Simulation summary

When a nickel vacancy (V_Ni) in AlNi [#221] is calculated with RPBE + dilute-defect thermodynamics (remark: not checked against measurements), the E_f,eff (low T, stoichiometric composition) is 0.60 eV.
We ran optB88-vdW//rev-vdW-DF2 on the reaction CH2NH2* → CH2NH* + H* on W(110) (remark: the same calculation in rev-vdW-DF2 missed its lab check) and found that its E_TS − E_IS, with the adsorbed reactant as initial state is 1.03 eV.
We ran r²SCAN on an O atom (bonded to 3 In and 1 Ga; 3.27 Å from the defect) at interstitial H (charge +1; as a hydroxyl; nearest metals Zn at 2.6 Å, Ga at 2.7 Å, In at 2.7 Å, Zn at 2.7 Å and Zn at 2.8 Å) in amorphous phase of InGaZnO4 (270 K/ps quench) (remark: not checked against measurements; a learned potential made the glass; without the cell's charged background, about 0.2 eV higher per unit of positive charge; with the core hole its sign may differ) and found that its initial-state O 1s core-level binding energy shift relative to the O average in the defect-free film is 0.04 eV and its O 1s BE shift (initial state only, same atom, defective minus pristine) is 0.09 eV.
When cyclo[C(CH2CH3)CH2CH2CH2CH]* + * → cyclo[C(CH2CH3)CH2CH2CHCH]* + H* over Ru(0001) is calculated with rev-vdW-DF2, the r(C···H) of the scissile bond in the transition structure is 1.49 Å, the magnitude of the imaginary frequency at the transition state in the rigid-slab approximation is 847 cm⁻¹, the Bader charge on the adsorbate in the transition state (net) is -0.33 e and the ZPVE correction to the forward barrier height is -0.15 eV.
When an In atom (with a share of the trapped electrons; neighbours O at 2.11, 2.12, 2.17 and 2.20 Å; nearest metal Zn at 2.60 Å; 2.17 Å from the defect) at an O vacancy holding one H (charge -1; as H on metal; the missing O was bonded to 1 In, 1 Ga and 2 Zn; nearest metals Zn at 1.6 Å, In at 2.0 Å, In at 2.2 Å, Zn at 2.3 Å and Ga at 3.0 Å) in amorphous In-Ga-Zn oxide (In:Ga:Zn = 4:2:3) is calculated with LAK on r2SCAN geometries (remark: such values missed their lab check, which had only other elements; a learned potential made the glass; it may ionize in a larger cell; metals trap two of the electrons, and in HSE06 such forms are almost never as stable as charge +1), the ¹¹⁵In nuclear quadrupole coupling constant (C_Q) is -188 MHz and the electric field gradient asymmetry parameter is 0.28.
We ran r²SCAN on a nickel interstitial (Ni_i) in m-HfO2 (charge 0, atom: Ni with 4 O at 1.87 to 2.31 Å and 5 Hf at 2.59 to 2.75 Å, part of the defect) and found that its net Bader charge on Ni in the ground state is 0.27 e.
When the reaction BCl(NH2)(g) + e⁻ → BCl(g) + NH2⁻(g) is calculated with B2GP-PLYP-D3(BJ)//ωB97X-D3(BJ) (remark: not checked against measurements), the thermochemical reaction threshold ΔE(0 K) is 3.50 eV.
We ran r2SCAN + T-matrix and Boltzmann transport on aluminum vacancies in cubic AlAs (-3 charge state, 1 × 10²⁰ defects per cm³, excluding phonon scattering by free carriers) (remark: this method missed its lab check on dopants that give free carriers; the defect's scattering is probably a little low; the change in the bonds probably reaches beyond the atoms calculated; a lower structure may have been missed; this charge state may not be the stable one) and found that its average phonon-defect scattering rate at 0.5 THz is 0.060 ns⁻¹, its average phonon-defect scattering rate at 1 THz is 1.1 ns⁻¹, its average phonon-defect scattering rate at 1.5 THz is 7.1 ns⁻¹, its average phonon-defect scattering rate at 2 THz is 35 ns⁻¹, its average phonon-defect scattering rate at 3 THz is 99 ns⁻¹ and its average phonon-defect scattering rate at 4 THz is 81 ns⁻¹.
When [Ru(C3H4N2)(OH)(H2O)4]⁺ dissolved in water (octahedral, singlet, ligand bound by 1 ring N, protonated at ring N; ligand, in any protonation state: imidazole) is calculated with ωB97M-V/SMD//B3LYP-D4 with no outer waters, the ε_HOMO is -7.421 eV, the lowest unoccupied MO energy (orbital may be spatially diffuse) is 0.553 eV, the Gibbs energy of solvation in a continuum solvent is -325.4 kJ mol⁻¹ and the dipole moment about the center of mass is 9.45 D.
We ran rev-vdW-DF2 on AsH3 adsorbed on bare Co(0001) (coverage 1.19 per nm², reacted: split into As (on Co) and 3 × H (on Co), 3 As-H bonds opened) (remark: the same calculation in r2SCAN+rVV10 missed its lab check; other products may be lower) and found that its E_ads for reactive adsorption from the gas phase (negative if exothermic) is -3.37 eV.
We ran HSE06 ΔSCF on r2SCAN+rVV10 geometries on a C atom (in C4H12N, which has no bond to the surface; bonded to 3 H and C; 2.0 Å below the adsorbate-free surface's top heavy atom) of reacted HNEt2 (turned into C4H12N (with H from the slab, with no bond to the surface)) on amorphous SiO2 with 4.1 OH per nm² (coverage 0.69 per nm²) (remark: not checked against measurements; one small patch, and a learned potential made the glass; the surface is metastable, as it has a lower form; other products may be lower) and found that its core-level C 1s binding-energy shift (relative to C bonded to 3 H and C in gaseous HNEt2) is -0.14 eV.
When cation-codoped polar orthorhombic ZrO2 containing Al (6.25% of cation sites) and W (3.12% of cation sites) (unstressed, disorder represented by a single Zr29Al2WO64 quasirandom cell) is calculated with LDA, the mean static relative permittivity at constant strain is 25.7, the ε_a at fixed strain (static, long axis) is 20.7, the b-axis static k value at fixed strain is 27.8 and the κ along the polar axis c (static, fixed strain) is 28.6.
We ran ωB97X-D3(BJ) on gaseous CoMe2⁻ (triplet, anion of: dimethylcobalt) and found that its Co Hirshfeld charge is -0.10 e, its Hirshfeld charge on each CH3 ligand is -0.45 e, its Hirshfeld atomic spin population of cobalt is 1.99 and its unpaired spin population on each methyl ligand from Hirshfeld analysis is 0.01.
When Pca2₁ ZrO2 with 6.25% La on cation sites and compensating vacancies on 1.56% of O sites, dopants filling adjacent cation planes perpendicular to the b axis in turn (cell and ions relaxed to zero stress, Zr30La2O63 cell, single-domain state, 1 along the long axis, 3 along P measured from the fluorite phase) is calculated with r2SCAN+rVV10 (remark: not checked against measurements), the piezoelectric charge coefficient (d33) is -3.5 pm/V, the piezoelectric charge coefficient (d31) is -3.4 pm/V, the piezoelectric charge coefficient (d32) is -2.5 pm/V, the piezoelectric charge coefficient (d15) is -4.9 pm/V, the piezoelectric charge coefficient (d24) is 8.5 pm/V and the piezoelectric strain coefficient d33,f of a laterally clamped film, along c is -5.35 pm/V.
We ran r²SCAN on bulk GaN (P63mc) in which beryllium occupies 6.25% of the gallium positions (impurity density 2.7×10²¹ cm⁻³) (neutral dopants arranged periodically, fixed undoped r2SCAN cell, without spin-orbit interaction) (remark: not checked against measurements) and found that its E_VBM − E_F of the pure host at equal hole concentration with a homogeneous compensating background charge is 0.266 eV.
When Hf0.5Zr0.5O2 in the tetragonal P42/nmc structure with Co replacing 9.38% of the cations, charge-balanced by vacancies on 4.69% of the O sites (unstressed, disorder represented by a single Zr15Hf14Co3O61 quasirandom cell) is calculated with HSE06 (remark: not checked against measurements; the tetragonal cell is distorted, and is tetragonal only on average), the theoretical band gap (counting any defect levels) is 4.5 eV.
We ran PBEsol + Boltzmann transport on D513 Ni2Al3(11-20) with one adsorbed F atom per cell (slab supercell with a 135 Å² surface area per side) (remark: the same calculation in r2SCAN missed its lab check on pure metals) and found that its surface diffuseness 1 − p (0 = fully specular) is 0.261, its (ρ_film − ρ_0)·t/2 for a thick film with two identical surfaces, averaged over current directions is 7.26 μΩ cm nm, its thickness-normalized surface resistivity contribution, Δρ·t per surface, thick film, [0001] current direction is 7.88 μΩ cm nm, its thickness-normalized surface resistivity contribution, Δρ·t per surface, thick film, [1-100] current direction is 6.64 μΩ cm nm, its defect cross-section for diffuse scattering is 20.4 Å² and its increase in ρt over the clean surface, normalized to 1 defect per nm² is 5.67 μΩ cm nm.
We ran RPBE//r2SCAN+rVV10 on the reaction Sc* + 3 F* + 3 Hacac(g) → Sc vacancy + Sc(acac)3(g) + 3 HF(g) at a top Sc atom (originally bonded to 6 F) on hexacoordinate site on the (100) face of ScF3 (1.62 nm^2 surface supercell) (remark: r2SCAN+rVV10 missed its lab check on which materials etch; includes a rearrangement of the surface; the vacancy's form may be peculiar to r2SCAN+rVV10) and found that its net reaction energy per atom removed is 3.81 eV.
We ran rev-vdW-DF2 on the surface reaction SiCl3N(CH3)2(a) → SiCl2N(CH3)2(a) + Cl(a) on the Si termination of TiSi(210) (unit cell axes b < c < a) (remark: this method missed its lab check) and found that its E_TS − E_IS, with the adsorbed reactant as initial state is 0.27 eV and its energy of the activated complex relative to the reactant in the gas phase is -0.60 eV.
We ran PBEsol (partly with r2SCAN force constants) + T-matrix and Boltzmann transport on an aluminum atom occupying an indium lattice site (Al_In) in zinc-blende AsIn (electrically neutral, 1x10^20 defects/cc) (remark: the same calculation in r2SCAN missed its lab check; the host's gap nearly or wholly closes in this functional) and found that its phonon thermal conductivity at room temperature with the defect's mass mismatch but unchanged force constants is 16.8 W/(m·K) and its phonon thermal conductivity at room temperature with defect-induced force-constant changes but no mass difference is 18.7 W/(m·K).
We ran r²SCAN on Cu2GeS3 [#44] (cell edges ordered a < c < b) and found that its a-axis lattice constant is 3.749 Å, its b is 11.103 Å and its length of lattice vector c is 5.275 Å.
When a surface Al atom (bonded to 3 O, and to O of the adsorbate; 0.3 Å above the adsorbate-free surface's top heavy atom) beside intact adsorbed HCOOH on clean α-Al2O3(0001) surface (surface coverage 0.73 nm⁻²) is calculated with PBEsol ΔSCF on r2SCAN+rVV10 geometries (remark: at best metastable, as a reacted form is lower), the Al 2p3/2 relative binding energy (substrate line set to zero) is 0.08 eV.
When an N atom (in C3H9AlNO; bonded to 2 H and Al) of the adsorbed product of the step N-AlMe(OiPr)* + NH3 → N-Al(NH2)(OiPr)* + CH4 (earlier: AlMe2(OiPr) monomer binds at N-H and loses Me as CH4) on β-Si3N4(0001) with 6.0 NH2 and 6.0 NH per nm² (coverage 0.67 per nm²) is calculated with r2SCAN+rVV10 (remark: the product may have lower forms), the internuclear distance of the nitrogen-hydrogen bond is 1.01 Å, the internuclear distance of the nitrogen-aluminum bond is 1.85 Å and the perpendicular height above the outermost heavy atom of the adsorbate-free substrate is 1.7 Å.
We ran PBEsol on AlRu [#221] (stretched along [111] with all other stress components relaxed to a constant 4 GPa hydrostatic pressure, stress and strain in excess of their hydrostatic values) (remark: past the first instability in r2SCAN) and found that its Cauchy stress at 15% tensile strain is 25.9 GPa, its Cauchy stress at 17.5% tensile strain is 26.3 GPa, its Cauchy stress at 20% tensile strain is 26.0 GPa, its Cauchy stress at 22.5% tensile strain is 25.9 GPa, its Cauchy stress at 25% tensile strain is 26.1 GPa and its Cauchy stress at 27.5% tensile strain is 26.1 GPa.
When a C atom (in C5H15N2Si; bonded to 3 H and N; C-N 1.45 Å; one of 2 alike) of reacted SiMe2(NMe2)2 (split into C5H15N2Si (on Mo) and CH3 (on Mo)) on clean (110) surface of molybdenum (surface coverage 0.89 nm⁻²) is calculated with PBEsol ΔSCF on r2SCAN+rVV10 geometries (remark: not checked against measurements; other products may be lower), the chemical shift of the carbon 1s binding energy relative to C with 3 H and one N as neighbours in bis(dimethylamino)dimethylsilane vapour, with the surface's pre-adsorption work function added is -0.90 eV.
When aqueous-phase silicon–oxygen bond cleavage by H3PO4 in hydrogen silsesquioxane modeled as the SiH2(OH)–OSiH3 cluster (associative attack at 1 molar etchant, with 3 more water molecules included explicitly) is calculated with LC-ωPBE-D3(BJ)/SMD//B3LYP-D4 (remark: this method missed its lab check), the largest free energy barrier at 25 °C measured from the reactants or any preceding minimum is 66.2 kJ mol⁻¹ and the decadic logarithm of the Eyring–Polanyi rate per bond in s⁻¹ at 25 °C with etchant at 1 mol dm⁻³ is 1.2.
We ran r2SCAN+rVV10 on vacancy-compensated Al-doped Pca2₁ ZrO2, Al on 18.8% of cation sites and vacancies on 4.69% of O sites (unstressed, disorder represented by a single Zr26Al6O61 quasirandom cell) (remark: the polar phase is strongly distorted) and found that its density (ρ) is 5.526 g/cm³ and its effective polar vibrational mode frequency is 289 cm⁻¹.
When N/Ti-terminated TiN(100) with adsorbed NH2 is calculated with rev-vdW-DF2, the shortest N–Ti bond length between adsorbate and surface is 1.95 Å and the d_N–H of the adsorbed species is 1.02 Å.
When gaseous AlHCl (name: chlorohydridoaluminium) is calculated with CCSD(T)//ωB97X-D3(BJ) (remark: not checked against measurements), the vertical ionization potential is 8.27 eV, the VEA is 1.22 eV, the adiabatic electron affinity (EA_a) is 1.62 eV and the anion VDE is 1.99 eV.
When the gas-phase reaction MoO2Br2 + Si(OH)(NH2)3 → MoO2(OSi(NH2)3)Br + HBr (second reactant: a molecular model of a silanol on nitride; surface modeled: silicon nitride) is calculated with ωB97X-D3(BJ), the length of the new hydrogen–bromine bond in the second reaction product is 1.42 Å and the second-product Mayer bond order for the newly created H–Br bond is 0.99.
When K on Ge's site in zinc-blende GeSi [F-43m] (in the growth that favours it most, with chemical potentials relative to the elements of -0.58 eV for K and 0 eV for Ge) is calculated with r2SCAN with HSE06 band edges + a hydrogenic model with r2SCAN's band mass (remark: not converged with the cell's size; not checked against measurements), the defect formation energy of the 0 charge state for E_F at the valence band edge is 5.85 eV.
We ran scalar-relativistic ωB97M-V on the isolated neutral Ca–Y diatomic system (spin-polarized (unrestricted), lowest state found) (remark: unlike r2SCAN's) and found that its number of excess majority-spin electrons at a distance of 0.7 Å is 1, its number of excess majority-spin electrons at a distance of 0.8 Å is 1, its number of excess majority-spin electrons at a distance of 2 Å is 1, its number of excess majority-spin electrons at a distance of 2.6 Å is 3 and its number of excess majority-spin electrons at a distance of 2.8 Å is 3.